Computed values

* In-Ga-Zn oxide (amorphous, 5:1:6 metal atomic ratio), H atom (neighbours Ga at 1.82 Å (which has 3 O), In at 1.88 Å (4 O); nearest O at 2.58 and 2.60 Å) at an O vacancy holding one H (charge -1; as H on metal; the missing O was bonded to 2 In and 1 Ga; nearest metals Ga at 1.6 Å, In at 1.7 Å, In at 2.4 Å, Zn at 3.3 Å and Zn at 3.7 Å): HSE06 on r²SCAN geometries (remark: such values missed their lab check, which had only other elements; a learned potential made the glass; it may ionize in a larger cell; metals trap two of the electrons, and in HSE06 such forms are almost never as stable as charge +1) C_Q(²H) 0.055 MHz, η$_Q$ 0.30
* Hf–N bond scission by H$_3$PO$_4$(aq) in the HfF$_3$-NH$_2$ cluster model of an oxidized Hf nitride surface, pathway with the entering group first bound to the metal, at 1 M etchant with 3 more explicit waters: ωB97M-V/SMD//B3LYP-D4 (remark: this method missed its lab check; includes the metal's uptake of water; the metal may hold too few waters) reactant complex (RC) electronic energy relative to infinitely separated reactants -250.4 kJ mol⁻¹, TS1 electronic energy relative to the free reactants (Hf-O bond forms) -232.1 kJ mol⁻¹, ΔE$_{el}$ of the intermediate vs. separated reactants (scissile bond intact, new non-aqua ligand on the metal) -265.6 kJ mol⁻¹, second-step (Hf–N bond scission) transition-state electronic energy relative to the reactants at infinite separation -224.3 kJ mol⁻¹, E$_{elec}$(PC) rel. to isolated reactants -290.6 kJ mol⁻¹
* layered hexagonal (held flat) GaN with Li on 4.17% of the cation sites and Ti on 8.33% of the cation sites, stress-free, one quasi-random Ga42Ti4Li2N48 cell: DFT-PBEsol (remark: the same calculation in HSE06 missed its lab check) theoretical VBM–CBM gap (counting any defect levels) 1.47 eV
* the reaction Zn(C2H5)2* + WOF4* → Zn(C2H5)2F* + WOF3* on W(110): r²SCAN+rVV10//rev-vdW-DF2 (remark: this method puts whole depositions too far uphill; an adsorbate has partly split) Δ$_r$E for separately adsorbed species -0.58 eV
* a regular Si-Si bond with added N near the interface of SiO2 on Si(001), 0.2 Å into the amorphous SiO2 from interface 2: hybrid DFT (HSE06) (remark: one site in one model; its rebonding leaves an atom further out short of a bond) net spin moment of the cell at charge -1 0.00 μ_B, minimum bond length at the N atom (N–Si bond), charge state -1 1.712 Å, IAO charge of the N atom, charge state -1 -1.10 e
* hydroxylated α-Al$_2$O$_3$(0001) (15.3 bridging OH nm⁻²), reaction O-H* + GeF4 → O-GeF3* + HF (first ligand exchange), simulation box cross-sectional area: 1.37 nm2: HSE06-D3(BJ)//r²SCAN+rVV10 theoretical pre-reaction bandgap of the thin slab with surface states included 5.66 eV, E$_{HOMO}$ (slab, vs. vacuum, before reaction) -6.32 eV, vacuum-aligned lowest empty level of the slab before the surface reaction -0.67 eV, theoretical thin-slab band gap with surface states for the product surface after any gaseous product has desorbed 5.65 eV, vacuum-aligned highest occupied eigenvalue of the slab in the final state without any gas-phase product -7.20 eV, E$_{LUMO}$ of the reacted slab vs. vacuum (any gas-phase product removed) -1.55 eV
* bare Al(111), band of the symmetric Si-C stretch of CH3 bonded to Si (one mode per cell) at the reacting site after the step SiMe3* → SiMe2* + Me* (earlier: SiMe3(NMe2) dissociates at its bond to NMe2), 1.1 nm² cell: r²SCAN+rVV10 (remark: such values missed their lab check in r2SCAN+rVV10; the product may have lower forms) harmonic frequency 614 cm-1, ν̃_harm with H replaced by ²H 569 cm-1
* wet-etch reaction in which aqueous HF$_2$⁻ breaks the Si-Si bond of silicon modeled as a Si(SiH$_3$)F$_2$-SiH$_3$ cluster, 6 added explicit waters, c(etchant) = 1 mol/L, along the associative path: ωB97M-V/SMD//B3LYP-D4 (remark: this method missed its lab check; the change with temperature is unreliable; rough, as its top isn't a saddle; B3LYP-D4 and ωB97M-V disagree, so the saddle may be misplaced) Gibbs energy of activation at 80 °C taken as the largest increase from the reactants or any preceding minimum 51.4 kJ mol⁻¹, log₁₀(k$_{TST}$/s⁻¹) per bond (80 °C, [etchant] = 1 M) 5.3
* Si(111), with one OH on each top Si atom, ordered monolayer of the aminosilane C8H21NSi (O-H* + R-SiMe2(NMe2) → O-SiMe2R* + HNMe2, R = butyl), 1-molecule cell, 2.61 molecules/nm²: optB88-vdW on rev-vdW-DF2 geometries (remark: this kind of calculation missed its lab check; such changes were mostly too negative) ΔΦ (vacuum level shift, no band bending) -0.18 eV
* amorphous Ga-Zn oxide (Ga:Zn = 5:1), Ga atom (bonded to 4 O; 3.89 Å from the defect) at an O vacancy (charge +2; the missing O was bonded to 2 Ga and 2 Zn; nearest metals Ga at 2.2 Å, Ga at 2.4 Å, Zn at 2.5 Å, Zn at 2.8 Å and Ga at 3.4 Å): DFT (r2SCAN) (remark: such values missed their lab check; a learned potential made the glass) ⁷¹Ga quadrupolar coupling constant C_Q 23.4 MHz, η$_Q$ 0.34
* amorphous Ga2O3, Ga atom (neighbours O at 1.82, 1.85, 1.86 and 1.87 Å; nearest metal Ga at 3.05 Å; 5.21 Å from the defect) at an O vacancy holding one H (charge 0; as H on metal; the missing O was bonded to 4 Ga; nearest metals Ga at 1.7 Å, Ga at 2.2 Å, Ga at 2.2 Å, Ga at 2.3 Å and Ga at 3.4 Å): HSE06 on r²SCAN geometries (remark: not checked against measurements; a learned potential made the glass; this method's Ga and In couplings were 30 to 70% too small in two measured radicals; the isotropic part lacks core polarization; this form is never the stable one in HSE06) Fermi contact term of the ⁶⁹Ga nucleus 82.0 MHz, gallium-69 principal hyperfine value of least magnitude 80.0 MHz, ⁶⁹Ga HFC tensor principal value of intermediate magnitude 80.0 MHz, largest-magnitude principal value of the ⁶⁹Ga hyperfine tensor 86.0 MHz
* monoclinic P21/c Hf$_{0.5}$Zr$_{0.5}$O$_2$ with 6.25% cation-site Na doping and 4.69% of O sites vacant for charge compensation, 0 GPa, Hf$_{15}$Zr$_{15}$Na$_2$O$_{61}$ quasirandom supercell, single configuration: DFT (r2SCAN) (remark: not checked against measurements) tr(ε$_∞$)/3 4.50
* ordered In$_{0.25}$Al$_{0.75}$P (space group P$\bar{4}$3m, no. 215), point defect Mn$_\text{Al}$, alloy with ordered site occupancies: DD-RSH-CAM (remark: this method missed its lab check on levels) PL FWHM (300 K, electron capture, initial charge 0) 0.22 eV
* aluminum nitride (AlN), point defect Fe$_\text{Al}$, charge -1, spin 2, about Cs symmetry, nucleus: Al with 4 N at 1.84 to 1.91 Å, 3.13 Å from the atom with the most spin, mean of 2 alike: hybrid DFT (HSE06) aluminum-27 nuclear quadrupole coupling eQV_zz/h -4.67 MHz, quadrupolar asymmetry parameter η$_Q$ 0.40, atomic spin population (Voronoi partitioning) 0.007 electrons, site-projected net spin of s character (PAW sphere) 0.001 electrons, site-projected net spin of p character (PAW sphere) 0.001 electrons, N$_d$↑ − N$_d$↓ in the atom's PAW sphere 0.002 electrons
* 4H-SiC (space group P63mc), S on C's site next to interstitial F, in its lowest form at each charge: DD-r²SCAN (remark: not checked against measurements) ε(0/+) − E$_v$ 2.91 eV, d(E$_T$ − E$_V$)/dp, +1/0 level 2 meV/GPa, ∂(E$_{CBM}$ − ε(+1/0))/∂P 1 meV/GPa
* ZrCp(NMe2)3 adsorbed on bare GaN(10-10), molecular adsorption, coverage 0.55 nm⁻²: r²SCAN+rVV10 (remark: partly dissociated, with a bond stretched by over 18%) shortest bond from adsorbate Zr to surface N 2.25 Å, shortest bond from adsorbate N to surface Ga 1.95 Å, maximum adsorption-induced Zr–N bond length change 0.497 Å, maximum adsorption-induced Zr–C bond length change 0.134 Å, maximum adsorption-induced C–N bond length change 0.039 Å
* amorphous InGaZnO4 of low density (4.75 g/cm³), O atom (neighbours Ga at 1.84 Å (which has 4 O), In at 2.17 Å (6 O), In at 2.19 Å (3 O); 2.91 Å from the defect) at an O vacancy holding one H (charge 0; as H on metal; the missing O was bonded to 2 In and 1 Zn; nearest metals In at 2.1 Å, Zn at 2.2 Å, In at 2.4 Å, Ga at 3.1 Å and Ga at 3.8 Å): HSE06 on r²SCAN geometries (remark: a learned potential made the glass; it may ionize in a larger cell; this form is never the stable one in HSE06) spin-up minus spin-down s-electron count in the atomic PAW sphere 0.014 electrons, spin-up minus spin-down p occupancy of the atom's PAW sphere 0.039 electrons
* hydroxylated monoclinic HfO2(001), with 7.6 bridging OH per nm², surface Hf atom (bonded to 6 O, and to O of the adsorbate; 1.1 Å below the adsorbate-free surface's top heavy atom) beside intact adsorbed iPrOH, coverage 0.95 per nm²: r²SCAN+rVV10 smallest bond length d(Hf–O) 1.98 Å, largest bond length d(Hf–O) 2.25 Å, surface–adsorbate Hf–O bond length 2.34 Å
* a-SiO$_2$ (4.1 OH/nm²), band of the symmetric C-H stretch of CH3 bonded to C (mixed with the symmetric C-H stretch of CH2 bonded to C and O; one mode per cell) at the reacting site after the step O-H* + SiMe3(OEt) → O-SiMe2(OEt)* + CH4, computational cell 1.5 nm² in area: rev-vdW-DF2 (remark: one small patch, and a learned potential made the glass; the product may have lower forms) average length of the stretching bonds 1.102 Å
* the aqueous half-reaction [GeF2(OH)3]⁻ + 2 H⁺ + 2 e⁻ ⇌ [GeF2(OH)]⁻ + 2 H2O: DLPNO-CCSD(T)/CBS//B3LYP-D4 plus ωB97M-V/SMD solvation with no outer waters (remark: the same calculation in ωB97M-V/SMD missed its lab check; the method's mean absolute error on like measurements is 0.29 V) E° vs SHE -0.09 V
* zirconium trialuminide (Al$_3$Zr) (space group I4/mmm, no. 139), unsupported 1.22-nm-thick nanosheet with (101) faces, made, D023, 25 atomic planes, Al on top and bottom, termination cut 0.49 Å over the next Al layer, 300 K, j ∥ [010]: DFT (r2SCAN) (remark: not checked against measurements) ballistic conductance per unit width at E − E$_F$ = -0.2 eV 6.92 G₀/nm, ballistic conductance per unit width at E − E$_F$ = -0.1 eV 6.84 G₀/nm, ballistic conductance per unit width at E − E$_F$ = +0.1 eV 5.21 G₀/nm, ballistic conductance per unit width at E − E$_F$ = +0.2 eV 5.07 G₀/nm
* Ca-doped Sr$_5$Ti$_4$O$_{13}$ (Ruddlesden-Popper phase, 1 Sr replaced per 2 formula units), stress-free, space group P1, the ideal Ruddlesden-Popper cell's axes a ≤ b, single domain at 0 K and fixed strain: DFT (LDA) (remark: the same calculation in r2SCAN+rVV10 missed its lab check; functionals disagree over twofold along one direction; the cell is polar, so this may be a frozen ferroelectric's response) ⟨ε$_s$⟩ 150, static k-value in the a direction 230, static permittivity in the b direction 172, static dielectric tensor component ε$_{cc}$ 46.7
* zinc-blende GaP (space group F-43m), O on P's site next to Zn on Ga's site, charge -1, spin 1/2, about Cs symmetry, nucleus: P with 4 Ga at 2.36 to 2.37 Å, 6.0 Å from the atom with the most spin, mean of 2 alike: DD-PBE0 on HSE06 geometries (remark: this charge is never the stable one) atomic spin population (Voronoi partitioning) 0.018 electrons
* amorphous In-Zn oxide (In:Zn = 1:1), Zn atom (bonded to 4 O at 1.89 to 2.08 Å), defect-free, quenched sample 5: HSE06 on r²SCAN geometries (remark: such values missed their lab check; a learned potential made the glass) ⁶⁷Zn C_Q -28.6 MHz